First-principles data

clean Ru(0001) surface, C atom (in C12H13Ru; bonded to 2 C and Ru, and to Ru of the surface) of reacted (benzene)(1,3-cyclohexadiene)ruthenium (split into C12H13Ru (on Ru) and H (on Ru)), coverage 0.99 per nm²; r²SCAN ΔSCF on r²SCAN+rVV10 geometries (remark: not checked against measurements; other products may be lower); core-level C 1s binding-energy shift (relative to C bonded to H, 2 C and Ru in gaseous Ru(C6H6)(chd), 1.42, 1.43 and 2.13 Å from its heavy neighbours, after adding the adsorbate-free surface's work function): -0.62 eV; initial-state part of the C 1s shift (relative to C bonded to H, 2 C and Ru in gaseous Ru(C6H6)(chd), 1.42, 1.43 and 2.13 Å from its heavy neighbours, after adding the adsorbate-free surface's work function): 2.01 eV; final-state (screening) part of the C 1s shift (relative to C bonded to H, 2 C and Ru in gaseous Ru(C6H6)(chd), 1.42, 1.43 and 2.13 Å from its heavy neighbours, after adding the adsorbate-free surface's work function): -2.63 eV
hydroxylated α-cristobalite SiO<sub>2</sub>(101) (single silanols, 4.9 OH/nm²), C atom (in C9H23Al2O2; bonded to H, O and 2 C; one of 2 alike) of the adsorbed product of the step O-SiMe3* + [AlMe2(OiPr)]2 → O-Al2Me3(OiPr)2* + SiMe4 (earlier: SiMe3(NMe2) binds at O-H and loses NMe2 as HNMe2), coverage 0.61 per nm²; HSE06 ΔSCF on r²SCAN+rVV10 geometries (remark: not checked against measurements; the product may have lower forms); core-level C 1s binding-energy shift (relative to C bonded to H, O and 2 C in gaseous [AlMe2(OiPr)]2): -0.21 eV
Ir(111)-(2×2) with 0.25 ML of O in fcc sites, C atom (in CH3AlCl; bonded to 3 H and Al, and to Ir of the surface) of reacted AlMe2Cl (split into CH3AlCl (on Ir and O) and CH3 (on O)), coverage 0.98 per nm²; r²SCAN ΔSCF on r²SCAN+rVV10 geometries (remark: not checked against measurements; other products may be lower); C 1s binding energy shift relative to C bonded to 3 H and Al in gas-phase AlMe2Cl, with the work function of the adsorbate-free surface added: -0.67 eV; initial-state part of the C 1s shift (relative to C bonded to 3 H and Al in gaseous AlMe2Cl, after adding the adsorbate-free surface's work function): 2.17 eV; final-state (screening) part of the C 1s shift (relative to C bonded to 3 H and Al in gaseous AlMe2Cl, after adding the adsorbate-free surface's work function): -2.84 eV
bare AlN(10-10), C atom (in CH3AlCl; bonded to 3 H and Al) of reacted AlMe2Cl (split into CH3AlCl (on Al and N) and CH3 (on Al)), coverage 1.08 per nm²; r²SCAN ΔSCF on r²SCAN+rVV10 geometries (remark: not checked against measurements; other products may be lower); C 1s core-level shift (CLS) referenced to C coordinated by 3 H and Al in the free AlMe2Cl molecule: -1.54 eV; initial-state part of the C 1s shift (relative to C bonded to 3 H and Al in gaseous AlMe2Cl): -0.31 eV; final-state (screening) part of the C 1s shift (relative to C bonded to 3 H and Al in gaseous AlMe2Cl): -1.23 eV